Calculated properties

crystal; space group; system; theory; remark; E_vac − E_F [eV]
intermetallic Ca3PtAl3Sn2; -; (10-10) slab, about 12 Å thick (on the ordered crystal's own axes), with Sr for the outermost Ca; DFT (PBEsol); -; 2.86
intermetallic Y2PdGa(110) slab; Fm-3m, cubic; 9.9 Å film; DFT-LDA; -; 3.56
Ta3WC3 (tantalum tungsten carbide); R3m, rhombohedral; (11-20) surface, 7.7 Å film; HSE06 hybrid DFT; -; 3.99
Ta2CN; Cmc21; (110) surface, 12.4 Å film; r²SCAN+rVV10; -; 3.05
intermetallic Hf2RhZn; -; (110) slab, about 9 Å thick; optB88-vdW; -; 4.48
Hf3Ir3GaGe2 (hafnium iridium gallium germanide); P-62m, hexagonal; (10-10) surface, 22.5 Å film; r2SCAN meta-GGA; -; 4.12
intermetallic MoRu3Al2(101) slab; P4/mmm, tetragonal; 8.5 Å film; r2SCAN meta-GGA; -; 4.22
Mg2Ga; R32; (10-10) surface, 4.6 Å film; DFT (PBEsol); -; 3.82
intermetallic Co2Cu2Al(001) slab; I4/mmm, tetragonal; 14.2 Å film; HISS; doubtful; 4.46
intermetallic Ti2Pt3Zn2(0001) slab; R-3m, rhombohedral; 13.2 Å film; DFT (PBEsol); -; 4.51
intermetallic Ca2ScPd3; -; (101) slab, about 10 Å thick (on the ordered crystal's own axes), with Sr for the outermost Ca; DFT (PBEsol); -; 3.04
intermetallic HfPdNiAl(10-10) slab; P63mc, hexagonal; 10.8 Å film; GAM; -; 3.85
Ni3GeSi2(100) slab; P21/m, monoclinic; 11.4 Å film; r2SCAN meta-GGA; -; 4.80
Mg2Ni3In; P63/mmc; (10-10) surface, 8.8 Å film; r2SCAN meta-GGA; -; 3.86
orthorhombic GdVO3(100) slab; -; 11.2 Å film; DFT (PBEsol); not the ground state; 3.31
intermetallic VNi(101) slab; P4/nmm, tetragonal; 10.3 Å film; MVS; -; 4.77
PdNi2Si4 (palladium nickel silicide); R-3m, rhombohedral; (11-20) surface, 9.1 Å film; r2SCAN meta-GGA; -; 4.76
V6W5Mo; Immm; (001) surface, 19.3 Å film; BEEF-vdW; -; 4.95
intermetallic BaCaZn; -; (100) slab, about 14 Å thick (on the ordered crystal's own axes), with Cd for the outermost Ca; vdW-DF3-opt2; -; 3.02
intermetallic Ir5Pt(110) slab; P4/mmm, tetragonal; 7.7 Å film; HISS; -; 5.91
La3B2N4(100) slab; Immm, orthorhombic; 7.2 Å film; r²SCAN+SOC; -; 2.82
Ta2Pt3S2Se8; C2/m, monoclinic; isolated sheet, 2 layers; rVV10; -; 5.37
intermetallic HfPdNi(110) slab; I4mm, tetragonal; 6.9 Å film; r2SCAN meta-GGA; -; 4.30
PdSbF6(001) slab; Fm-3m, cubic; 4.2 Å film; HISS; -; 6.50
InSbGeTe4; -; Ni substituting for In in a sheet, 1 in 4; r2SCAN meta-GGA; doubtful; 4.65
ScCoBN; P4/nmm; (100) surface, 4.9 Å film; vdW-DF3-opt2; -; 4.33
intermetallic Ti2Al(10-10) slab; P-62m, hexagonal; 17.3 Å film; DFT-LDA; -; 3.44
intermetallic Zr4WZn3(110) slab; P4/mmm, tetragonal; 11.8 Å film; HSE06 hybrid DFT; -; 4.25
Ag2GaS3 (silver gallium sulfide); Cc, monoclinic; (010) surface, 12.0 Å film; HSE06 hybrid DFT; -; 6.46
intermetallic WPt2Ni; -; (100) slab, about 10 Å thick ({110} on the underlying tetragonal axes), with Mn for the outermost Ni; HSE06 hybrid DFT; -; 5.01
intermetallic Ru5Rh(100) slab; C2/m, monoclinic; 14.1 Å film; HSE06 hybrid DFT; -; 4.59
MgCuP (magnesium copper phosphide); P63mc, hexagonal; (10-10) surface, 10.2 Å film; r²SCAN+rVV10; -; 4.26